Simulation summary

At the r2SCAN level, SrCuAg (P-6m2, no. 187) shows an electric field gradient Vzz at Sr of -1.89 ×10²¹ V/m², an EFG asymmetry parameter η at the Sr site of 0.00, a Sr quadrupolar coupling constant CQ (absolute value) of 13.9 MHz, a maximum strontium nuclear quadrupole resonance (NQR) frequency of 2.32 MHz, an electric field gradient Vzz at Cu of 4.19 ×10²¹ V/m² and an EFG asymmetry parameter η at the Cu site of 0.00.
According to r2SCAN, SrPd7Bi2P2 (C2/m, no. 12) has an electric field gradient Vzz at Sr of 5.52 ×10²¹ V/m², an EFG asymmetry parameter η at the Sr site of 0.55, a Sr quadrupolar coupling constant CQ (absolute value) of 40.7 MHz, a maximum strontium nuclear quadrupole resonance (NQR) frequency of 6.62 MHz, an electric field gradient Vzz at Bi of -12.9 ×10²¹ V/m² and an EFG asymmetry parameter η at the Bi site of 0.27.
According to r2SCAN, Y5TaRu6 (Immm, no. 71) has an electric field gradient Vzz at Ta of 3.11 ×10²¹ V/m², an EFG asymmetry parameter η at the Ta site of 0.19, a Ta quadrupolar coupling constant CQ (absolute value) of 239 MHz and a maximum tantalum nuclear quadrupole resonance (NQR) frequency of 50.9 MHz.
At the r²SCAN+rVV10 level, K2AuBi (Cmcm, no. 63) shows an electric field gradient Vzz at K of -0.56 ×10²¹ V/m², an EFG asymmetry parameter η at the K site of 0.24, a K quadrupolar coupling constant CQ (absolute value) of 0.810 MHz, a maximum potassium nuclear quadrupole resonance (NQR) frequency of 0.409 MHz, an electric field gradient Vzz at Bi of -37.2 ×10²¹ V/m² and an EFG asymmetry parameter η at the Bi site of 0.29.
At the r2SCAN level, Y5CuW8O32 (C2, no. 5) shows an electric field gradient Vzz at Cu of 2.94 ×10²¹ V/m², an EFG asymmetry parameter η at the Cu site of 0.58, a Cu quadrupolar coupling constant CQ (absolute value) of 15.6 MHz and a maximum copper nuclear quadrupole resonance (NQR) frequency of 8.24 MHz.
At the r2SCAN level, CsSc(SeO3)2 (Pnma, no. 62) shows an electric field gradient Vzz at Cs of -6.08 ×10²¹ V/m², an EFG asymmetry parameter η at the Cs site of 0.63, a Cs quadrupolar coupling constant CQ (absolute value) of 0.504 MHz, a maximum cesium nuclear quadrupole resonance (NQR) frequency of 0.104 MHz, an electric field gradient Vzz at Sc of 1.03 ×10²¹ V/m² and an EFG asymmetry parameter η at the Sc site of 0.62.
At the r2SCAN level, LaYIn6 (P4/mmm, no. 123) shows an electric field gradient Vzz at La of 2.19 ×10²¹ V/m², an EFG asymmetry parameter η at the La site of 0.00, a La quadrupolar coupling constant CQ (absolute value) of 10.9 MHz, a maximum lanthanum nuclear quadrupole resonance (NQR) frequency of 2.34 MHz, an electric field gradient Vzz at Y of -1.49 ×10²¹ V/m² and an EFG asymmetry parameter η at the Y site of 0.00.
At the r2SCAN level, Mg2AgAu3 (C2/m, no. 12) shows an electric field gradient Vzz at Ag of -5.74 ×10²¹ V/m² and an EFG asymmetry parameter η at the Ag site of 0.30.
At the r2SCAN level, CuZn2 (Cmcm, no. 63) shows an electric field gradient Vzz at Cu of 0.59 ×10²¹ V/m², an EFG asymmetry parameter η at the Cu site of 1, a Cu quadrupolar coupling constant CQ (absolute value) of 3.16 MHz and a maximum copper nuclear quadrupole resonance (NQR) frequency of 1.82 MHz.
At the r2SCAN level, MgSn(CO3)2 (R-3, no. 148) shows an electric field gradient Vzz at C of 2.94 ×10²¹ V/m², an EFG asymmetry parameter η at the C site of 0.00, an electric field gradient Vzz at O of 11.9 ×10²¹ V/m², an EFG asymmetry parameter η at the O site of 0.95, an O quadrupolar coupling constant CQ (absolute value) of 7.39 MHz and a maximum oxygen nuclear quadrupole resonance (NQR) frequency of 1.97 MHz.
At the r2SCAN level, Ni3S2 (P-421m) shows an electric field gradient Vzz at S of -2.88 ×10²¹ V/m², an EFG asymmetry parameter η at the S site of 0.53, a S quadrupolar coupling constant CQ (absolute value) of 4.83 MHz and a maximum sulfur nuclear quadrupole resonance (NQR) frequency of 2.53 MHz.
According to r2SCAN, Sc8CSe3S4 (R-3m, no. 166) has an electric field gradient Vzz at C of -0.03 ×10²¹ V/m², an electric field gradient Vzz at Se of -3.66 ×10²¹ V/m² and an EFG asymmetry parameter η at the Se site of 0.25.
At the r2SCAN level, Nb3VB7 (Cmcm, no. 63) shows an electric field gradient Vzz at V of 3.77 ×10²¹ V/m², an EFG asymmetry parameter η at the V site of 0.60, a V quadrupolar coupling constant CQ (absolute value) of 4.74 MHz and a maximum vanadium nuclear quadrupole resonance (NQR) frequency of 0.977 MHz.
According to r2SCAN, Zr3Pt (Pm-3n) has an electric field gradient Vzz at Zr of 15.1 ×10²¹ V/m², an EFG asymmetry parameter η at the Zr site of 0.00, a Zr quadrupolar coupling constant CQ (absolute value) of 64.2 MHz, a maximum zirconium nuclear quadrupole resonance (NQR) frequency of 19.3 MHz and an electric field gradient Vzz at Pt of 0.00 ×10²¹ V/m².
According to r2SCAN, MgGa6Al (P4/mmm, no. 123) has an electric field gradient Vzz at Mg of 0.49 ×10²¹ V/m², an EFG asymmetry parameter η at the Mg site of 0.00, a Mg quadrupolar coupling constant CQ (absolute value) of 2.35 MHz, a maximum magnesium nuclear quadrupole resonance (NQR) frequency of 0.705 MHz, an electric field gradient Vzz at Al of -0.81 ×10²¹ V/m² and an EFG asymmetry parameter η at the Al site of 0.00.
According to r2SCAN, BaSr2Zn6 (P6/mmm, no. 191) has an electric field gradient Vzz at Ba of -7.81 ×10²¹ V/m², an EFG asymmetry parameter η at the Ba site of 0.00, a Ba quadrupolar coupling constant CQ (absolute value) of 44.5 MHz, a maximum barium nuclear quadrupole resonance (NQR) frequency of 22.3 MHz, an electric field gradient Vzz at Sr of -2.23 ×10²¹ V/m² and an EFG asymmetry parameter η at the Sr site of 0.00.
At the r2SCAN level, RbNa6Hg4 (P-6m2) shows an electric field gradient Vzz at Rb of 0.63 ×10²¹ V/m², an EFG asymmetry parameter η at the Rb site of 0.00, a Rb quadrupolar coupling constant CQ (absolute value) of 2.04 MHz and a maximum rubidium nuclear quadrupole resonance (NQR) frequency of 1.02 MHz.
According to r²SCAN+rVV10, K2AgInCl6 (P21/c, no. 14) has an electric field gradient Vzz at K of -0.62 ×10²¹ V/m², an EFG asymmetry parameter η at the K site of 0.35, a K quadrupolar coupling constant CQ (absolute value) of 0.909 MHz, a maximum potassium nuclear quadrupole resonance (NQR) frequency of 0.464 MHz, an electric field gradient Vzz at Ag of 1.24 ×10²¹ V/m² and an EFG asymmetry parameter η at the Ag site of 0.64.
According to r2SCAN, LiCdInCl6 (P-31c, no. 163) has an electric field gradient Vzz at In of 0.47 ×10²¹ V/m², an EFG asymmetry parameter η at the In site of 0.00, an In quadrupolar coupling constant CQ (absolute value) of 8.79 MHz, a maximum indium nuclear quadrupole resonance (NQR) frequency of 1.47 MHz, an electric field gradient Vzz at Cl of 13.2 ×10²¹ V/m² and an EFG asymmetry parameter η at the Cl site of 0.74.
According to r2SCAN, PdAuGa3 (Immm, no. 71) has an electric field gradient Vzz at Pd of 1.27 ×10²¹ V/m², an EFG asymmetry parameter η at the Pd site of 0.20, a Pd quadrupolar coupling constant CQ (absolute value) of 20.2 MHz and a maximum palladium nuclear quadrupole resonance (NQR) frequency of 6.02 MHz.
At the r2SCAN level, CaGa4O7 (Pmn21) shows an electric field gradient Vzz at Ca of 1.64 ×10²¹ V/m², an EFG asymmetry parameter η at the Ca site of 0.17, a Ca quadrupolar coupling constant CQ (absolute value) of 1.61 MHz and a maximum calcium nuclear quadrupole resonance (NQR) frequency of 0.345 MHz.
According to r²SCAN+U, Fe2F5·2H2O (C2/c) has an electric field gradient Vzz at O of -16.1 ×10²¹ V/m², an EFG asymmetry parameter η at the O site of 0.60, an O quadrupolar coupling constant CQ (absolute value) of 9.95 MHz and a maximum oxygen nuclear quadrupole resonance (NQR) frequency of 2.81 MHz.
At the r²SCAN+rVV10 level, Ba2SnSbS5 (Cmc21) shows an electric field gradient Vzz at Sn of -9.54 ×10²¹ V/m², an EFG asymmetry parameter η at the Sn site of 0.86, an electric field gradient Vzz at Sb of 17.4 ×10²¹ V/m², an EFG asymmetry parameter η at the Sb site of 0.98, a Sb quadrupolar coupling constant CQ (absolute value) of 228 MHz and a maximum antimony nuclear quadrupole resonance (NQR) frequency of 60.5 MHz.
At the r2SCAN level, La2O2S (P63/mmc, no. 194) shows an electric field gradient Vzz at La of -0.06 ×10²¹ V/m², an EFG asymmetry parameter η at the La site of 0.00, a La quadrupolar coupling constant CQ (absolute value) of 0.299 MHz, a maximum lanthanum nuclear quadrupole resonance (NQR) frequency of 0.064 MHz, an electric field gradient Vzz at O of -0.96 ×10²¹ V/m² and an EFG asymmetry parameter η at the O site of 0.00.
According to r2SCAN, RhPdGa2 (P4/mmm, no. 123) has an electric field gradient Vzz at Rh of 2.83 ×10²¹ V/m², an EFG asymmetry parameter η at the Rh site of 0.00, an electric field gradient Vzz at Pd of 5.49 ×10²¹ V/m², an EFG asymmetry parameter η at the Pd site of 0.00, a Pd quadrupolar coupling constant CQ (absolute value) of 87.6 MHz and a maximum palladium nuclear quadrupole resonance (NQR) frequency of 26.3 MHz.
At the r²SCAN+U+rVV10 level, Na2Ag2NiCl6 (C2/m, no. 12) shows an electric field gradient Vzz at Na of 0.41 ×10²¹ V/m², an EFG asymmetry parameter η at the Na site of 0.35, a Na quadrupolar coupling constant CQ (absolute value) of 1.03 MHz, a maximum sodium nuclear quadrupole resonance (NQR) frequency of 0.526 MHz, an electric field gradient Vzz at Ag of -3.68 ×10²¹ V/m² and an EFG asymmetry parameter η at the Ag site of 0.33.
At the r2SCAN level, MgPd5P (P4/mmm) shows an electric field gradient Vzz at Mg of -0.08 ×10²¹ V/m², an EFG asymmetry parameter η at the Mg site of 0.00, a Mg quadrupolar coupling constant CQ (absolute value) of 0.365 MHz, a maximum magnesium nuclear quadrupole resonance (NQR) frequency of 0.109 MHz, an electric field gradient Vzz at P of 0.65 ×10²¹ V/m² and an EFG asymmetry parameter η at the P site of 0.00.
At the r²SCAN+rVV10 level, GaSe2 (P-1) shows an electric field gradient Vzz at Ga of -6.37 ×10²¹ V/m², an EFG asymmetry parameter η at the Ga site of 0.41, a Ga quadrupolar coupling constant CQ (absolute value) of 26.3 MHz and a maximum gallium nuclear quadrupole resonance (NQR) frequency of 13.5 MHz.
According to r2SCAN, Sr2Mg4GaSn3 (P-4m2) has an electric field gradient Vzz at Sr of 1.77 ×10²¹ V/m², an EFG asymmetry parameter η at the Sr site of 0.34, a Sr quadrupolar coupling constant CQ (absolute value) of 13.0 MHz, a maximum strontium nuclear quadrupole resonance (NQR) frequency of 2.15 MHz, an electric field gradient Vzz at Ga of -10.6 ×10²¹ V/m² and an EFG asymmetry parameter η at the Ga site of 0.00.
According to r²SCAN+rVV10, C9H7ClO2 (P21/c, no. 14) has an electric field gradient Vzz at Cl of 32.6 ×10²¹ V/m², an EFG asymmetry parameter η at the Cl site of 0.02, a Cl quadrupolar coupling constant CQ (absolute value) of 64.4 MHz and a maximum chlorine nuclear quadrupole resonance (NQR) frequency of 32.2 MHz.
According to r2SCAN, Li4CuAl3O8 (R-3m, no. 166) has an electric field gradient Vzz at Cu of -0.192 ×10²¹ V/m², an EFG asymmetry parameter η at the Cu site of 0.22, a Cu quadrupolar coupling constant CQ (absolute value) of 1.02 MHz, a maximum copper nuclear quadrupole resonance (NQR) frequency of 0.514 MHz, an electric field gradient Vzz at Al of 0.61 ×10²¹ V/m² and an EFG asymmetry parameter η at the Al site of 0.33.
According to r2SCAN, AgGaAl4S8 (P-42m, no. 111) has an electric field gradient Vzz at Al of -2.18 ×10²¹ V/m², an EFG asymmetry parameter η at the Al site of 0.36, an Al quadrupolar coupling constant CQ (absolute value) of 7.74 MHz and a maximum aluminum nuclear quadrupole resonance (NQR) frequency of 2.27 MHz.